Calculated properties

Q: What does PET-OMAD-S (machine-learned potential) give for Nb$_{2}$Pd (space group P4/nmm)?
A: The lowest zone-centre optic mode frequency (negative when imaginary) is 82.96 1/cm.